| Compound | Space group | Method | Formation energy [eV per atom] |
|---|---|---|---|
| Ga3S4 | Fd-3m | r2SCAN | -0.61 |
| NiTaB2 | Pnma | r2SCAN | -0.67 |
| Nb6Mg3O11 | P-3m1 | r2SCAN+rVV10 | -2.73 |
| Fe13Si3 | Pm-3m | r2SCAN | -0.15 |
| BaGe3 | P63/mmc | r2SCAN | -0.39 |
| NpNa2Se3 | C2/m | r2SCAN+rVV10 | -1.56 |
| K2SiN2 | Ibam | r2SCAN | -0.71 |
| RhNb5 | Cmmm | r2SCAN | -0.20 |
| GaFe3Ge2 | P6/mmm | r2SCAN | -0.09 |
| In2AsSe | P4/mmm | r2SCAN | -0.41 |
| Ga2InAg3Se6 | I-4 | r2SCAN | -0.54 |
| InNi2Y4Si4 | C2/m | r2SCAN+rVV10 | -0.86 |